Computed values

| crystal | symmetry | method | result |
|---|---|---|---|
| Cu2MgSbS4 | I-42m | r²SCAN | imaginary part of the interband dielectric function at 0.5 eV 0.82; imaginary part of the interband dielectric function at 0.75 eV 4.4; imaginary part of the interband dielectric function at 1 eV 6.2; imaginary part of the interband dielectric function at 1.25 eV 3.9; imaginary part of the interband dielectric function at 1.5 eV 3.9; imaginary part of the interband dielectric function at 2 eV 2.9 |
| Sc₆CrSb₂ | P-62m, #189 | r²SCAN | imaginary part of the interband dielectric function at 0.5 eV 23; imaginary part of the interband dielectric function at 0.75 eV 25; imaginary part of the interband dielectric function at 1 eV 25; imaginary part of the interband dielectric function at 1.25 eV 29; imaginary part of the interband dielectric function at 1.5 eV 21; imaginary part of the interband dielectric function at 2 eV 14 |
| TiNb₅C₆ | C2/m, #12 | r²SCAN | imaginary part of the interband dielectric function at 0.5 eV 36; imaginary part of the interband dielectric function at 0.75 eV 21; imaginary part of the interband dielectric function at 1 eV 9.7; imaginary part of the interband dielectric function at 1.25 eV 8.1; imaginary part of the interband dielectric function at 1.5 eV 7.9; imaginary part of the interband dielectric function at 2 eV 9.4 |
| LaInBi₃ | P2₁/m, #11 | r2SCAN+rVV10 | imaginary part of the interband dielectric function at 3 eV 17; imaginary part of the interband dielectric function at 5 eV 5.2 |
| Ta4WC5 | R-3m | r²SCAN | imaginary part of the interband dielectric function at 3 eV 6.8; imaginary part of the interband dielectric function at 5 eV 13 |
| TiMo | Amm2, #38 | r²SCAN | imaginary part of the interband dielectric function at 0.5 eV 140; imaginary part of the interband dielectric function at 0.75 eV 96; imaginary part of the interband dielectric function at 1 eV 60; imaginary part of the interband dielectric function at 1.25 eV 38; imaginary part of the interband dielectric function at 1.5 eV 29; imaginary part of the interband dielectric function at 2 eV 23 |
| Hf₅Al₃C | P6₃/mcm, #193 | r²SCAN | imaginary part of the interband dielectric function at 0.5 eV 36; imaginary part of the interband dielectric function at 0.75 eV 36; imaginary part of the interband dielectric function at 1 eV 29; imaginary part of the interband dielectric function at 1.25 eV 27; imaginary part of the interband dielectric function at 1.5 eV 25; imaginary part of the interband dielectric function at 2 eV 18 |
| ordered Hf₀.₈Zr₀.₂Ru | P4/mmm, #123 | r²SCAN | imaginary part of the interband dielectric function at 0.5 eV 23; imaginary part of the interband dielectric function at 0.75 eV 36; imaginary part of the interband dielectric function at 1 eV 26; imaginary part of the interband dielectric function at 1.25 eV 23; imaginary part of the interband dielectric function at 1.5 eV 21; imaginary part of the interband dielectric function at 2 eV 24 |